Calculated properties

With HSEsol, we obtain for YScAl<sub>2</sub>N<sub>4</sub> (P2/m) a computed bandgap energy of 1.62 eV.
Calculations on CSi<sub>5</sub>N<sub>8</sub> (I-4) (-1% uniaxial strain along [001]) with DFT (LDA) yield an electron effective mass m* of 0.55 m_e.
With PET-OMat-S (machine-learned potential), we obtain for HfNbC<sub>2</sub> (P-6m2) an elastic constant C<sub>11</sub> of 405.4 GPa, an elastic constant C<sub>12</sub> of 162.0 GPa, an elastic constant C<sub>13</sub> of 104.4 GPa, an elastic constant C<sub>33</sub> of 557.0 GPa and an elastic constant C<sub>44</sub> of -13.72 GPa.
With PET-OMat-S (machine-learned potential), we obtain for TiMoN (Cmmm) a formation energy of -0.84 eV atom⁻¹.
Calculations on Mo2S2SeTe (P3m1) (-2% biaxial strain in the (0001) plane) with GW (G0W0 from PBE) yield a computed bandgap energy of 0.87 eV.
With DFT-r2SCAN, we obtain for Mg<sub>2</sub>ZnO<sub>3</sub> (P-3m1) a computed bandgap energy of 3.78 eV.
Calculations on ZrO2 (P42/nmc) (-3% biaxial strain in the (110) plane) with B3LYP yield a computed direct band gap of 5.866 eV. As measured, ZrO2 (tetragonal, P42/nmc) has a smallest direct gap of 5.87 eV (film, nanostructure, 5 nm layers in Al2O3 nanolaminate, Al2O3 absorption subtracted, optical transmission and reflection).
Calculations on ZrMn<sub>2</sub>Fe<sub>4</sub>Al<sub>6</sub> (Immm) with DFT-PBE yield a lattice parameter a of 4.952 angstrom, a b lattice parameter of 8.427 angstrom and a c-axis length of 8.662 angstrom.